PBEsol gives H on O's site in a stack of amorphous HfO2 between TiN(001) electrodes (1.8 Å from the electrode's outer plane at interface 1, at a site bonded to 2 Hf + 1 Ti, 8.6×10¹³ per cm²) (remark: one site in one model) a ΔN_Bader of the electrode due to the defect (positive for electrons gained) of 0.46 and a Bader charge of the H atom of -0.59 e.